Simulation summary

PBEsol run on Ti5Si3N (P63/mcm) finished: mean linear thermal expansion at 300 K in the full quasi-harmonic approximation by PBEsol = 8.4 10⁻⁶/K, share of the other modes' expansion at 300 K that stiffening modes cancel, by PBEsol = 0.0 %